Simulation summary

zirconium monosulfide (ZrS) in P4/nmm, tetragonal / TM / density of states within about 0.2 eV of the Fermi energy 0.675 states/eV per atom
Pb$_2$Ge$_3$C in Cm, monoclinic, under 4 GPa pressure / LDA / density of states within about 0.2 eV of the Fermi energy 0.127 states/eV per atom
BaCaCu2Si2 in P-3m1 / HSE06 / density of states within about 0.2 eV of the Fermi energy 0.582 states/eV per atom
Ca3MgO in Pm-3m, on the lattice of Ba3MgO / AM05 / density of states within about 0.2 eV of the Fermi energy 0.562 states/eV per atom
W2PtIr in Amm2 / r²SCAN+SOC / density of states within about 0.2 eV of the Fermi energy 0.708 states/eV per atom
Ta$_2$NbCN$_2$ in Pm, monoclinic / MS-PBEl / density of states within about 0.2 eV of the Fermi energy 0.219 states/eV per atom
Ga$_4$NAs$_3$ in Amm2, orthorhombic, in the Al$_4$NAs$_3$ lattice / r²SCAN / density of states within about 0.2 eV of the Fermi energy 0.097 states/eV per atom
Sc$_3$Pd$_2$Zn in P4/mmm, tetragonal / HSE06 (remark: doubtful: the average over energy may be far from the value at the Fermi level itself, and can even change the other way) / density of states within about 0.2 eV of the Fermi energy 0.527 states/eV per atom